* a-InGaZnO4, Ga atom (bonded to 4 O; 3.35 Å from the defect) at interstitial H (charge -1; as H on metal; nearest metals Zn at 1.6 Å, Zn at 1.8 Å, Ga at 2.6 Å, Zn at 2.7 Å and In at 3.2 Å): HSE06 on r2SCAN geometries (remark: such values missed their lab check; a learned potential made the glass; usually not the lowest form at this charge) ⁷¹Ga quadrupolar coupling constant C_Q -6.7 MHz